Calculations on a Ga vacancy near the interface of pseudomorphic Al0.5Ga0.5N on GaN(0001) (1.0 Å into the Al0.5Ga0.5N from interface 2, the N face, (000-1), of GaN against Al0.5Ga0.5N, at a site bonded to 4 N) with HISS (remark: one site in one model; shallow levels aren't counted; the defect moves or rebonds away from this site; a broken-symmetry spin state) yield a preferred charge state in the p-type limit (Fermi level at the GaN VBM) of 4 e and a thermodynamically stable charge state at E_F = E_CBM in GaN of -3 e.

With PBEsol ΔSCF on r2SCAN+rVV10 geometries, we obtain for a surface Rh atom (bonded to 9 Rh, and to Br of the adsorbate; 0.1 Å above the adsorbate-free surface's top heavy atom; one of 3 alike) beside intact adsorbed SiBr4 on pristine Rh(111) (adsorbed at a surface density of 1.01 × 10¹⁴ per cm²) (remark: its lab check passed, but had no case like this; at best metastable, as a reacted form is lower) a binding energy of the Rh 3d5/2 photoemission line (zero at the Fermi level, calibrated using one measured line) of 306.85 eV and a Rh 3d5/2 core-level shift with respect to the substrate line of -0.37 eV.

With r2SCAN meta-GGA, we obtain for MgAl2O4 (Fd-3m, cubic) (spinel lattice, [11-2] shear in the (111) plane, with all other stresses relaxed) (remark: past the first instability in r2SCAN) a minimum eigenvalue of the acoustic tensor at 35% shear strain of 68.4 GPa, a minimum eigenvalue of the acoustic tensor at 38.5% shear strain of 65.6 GPa, a minimum eigenvalue of the acoustic tensor at 42% shear strain of 44.7 GPa and a minimum eigenvalue of the acoustic tensor at 49% shear strain of -30.2 GPa.

With LAK on r2SCAN geometries, we obtain for an O atom (bonded to 2 In and 1 Ga; 3.89 Å from the defect) at an O vacancy (charge 0; the missing O was bonded to 1 In and 2 Ga; nearest metals Ga at 1.7 Å, Ga at 2.0 Å, In at 2.4 Å, In at 2.9 Å and Ga at 3.7 Å) in amorphous In-Ga oxide (In:Ga = 2:1) (remark: such values missed their lab check; a learned potential made the glass; it may ionize in a larger cell) a ¹⁷O C_Q of 5.00 MHz.

With r2SCAN meta-GGA, we obtain for an In atom (neighbours O at 2.09, 2.10, 2.14, 2.17 and 2.49 Å; nearest metal Zn at 3.22 Å; 1.8 Å from the defect) at an O vacancy (charge +2; the missing O was bonded to 3 In; nearest metals In at 1.8 Å, In at 2.4 Å, In at 2.5 Å, In at 3.2 Å and In at 3.3 Å) in amorphous multicomponent oxide with In, Ga and Zn cations in a mole ratio of 10:1:1 (remark: not checked against measurements; a learned potential made the glass; without the cell's charged background, about 0.2 eV higher per unit of positive charge; with the core hole its sign may differ) an initial-state In 1s core-level binding energy shift relative to the In average in the defect-free film of 0.74 eV and an In 1s binding energy shift in the initial-state approximation, relative to the same atom without the defect of 0.56 eV.

With HSE06-D3(BJ)//r2SCAN+rVV10 with a CCSD(T) cluster correction, we obtain for the etch step (*Si)2(*SiI)SiI + H2O(g) → (*Si)2(*SiI)Si(OH) + HI(g) (H2O replacing I) on Si(100)-(2×1):I with one I per dimer atom (1.18 nm² surface cell) (remark: not checked against measurements; includes the strain of a crowded layer) an adsorption energy ΔE_ads of the unreacted species (more negative = more strongly bound) of -0.16 eV, a ΣE(isolated products) − ΣE(isolated reactants) of 0.11 eV, an energy of reaction from infinitely separated reactants to surface-bound products prior to desorption of -0.26 eV and a desorption energy of the gas-phase product of 0.37 eV.

Calculations on Sc incorporated on the Ni sublattice (ScNi) in NiAl (Pm-3m, cubic) with r2SCAN meta-GGA (remark: not checked against measurements) yield a defect formation energy of dissolved Sc, chemical potentials fixed by bulk Sc and bulk Ni of 2.23 eV.

Calculations on an isolated Ag adatom on Co(0001) under 1.5% biaxial tensile strain with RPBE (remark: not checked against measurements) yield a ΔE_hop, easy direction of 0.038 eV.